Calculated properties

compound & symmetry & system & functional & remark & work function [eV] & measured \\
\hline
cubic PdSbSe & P2$_{1}$3 & (001) slab, 9.5 Å film & PBEsol & - & 4.75 & - \\
tetragonal LaC$_{2}$ & I4/mmm & (001) slab, 6.5 Å film & r2SCAN & doubtful & 3.83 & - \\
NbWS$_{2}$Se$_{2}$ & - & freestanding sheet, under +1.6% of biaxial strain in its plane & PBE & doubtful & 5.44 & - \\
orthorhombic MoVS$_{4}$ & Pmma & freestanding sheet, 2 layers & r2SCAN & - & 6.12 & - \\
bcc Fe & Im-3m & (001) surface, 21.2 Å film & PBE & - & 3.88 & work function = 4.68 eV (bcc, single crystal, (001) face) \\
WC-type NbN & P-6m2 & (11-20) slab, 14.6 Å film & r2SCAN+rVV10 & - & 4.24 & NbN (phase not stated): work function = 3.92 eV \\
hexagonal CrSi$_{2}$ & - & (0001) slab, 8.4 Å film & r2SCAN & - & 4.19 & CrSi2 (P6222): work function = 3.9 eV (approximate mid-value of reported values) \\
orthorhombic PdNiGeSi & Pmn2$_{1}$ & (100) slab, 3.4 Å film & PBEsol & - & 4.74 & - \\